trigonal Fe-Co compound Fe2Co (space group P-3m1, trigonal) was studied in r²SCAN, where its total magnetic moment per atom equals 2.40 Bohr magnetons per atom.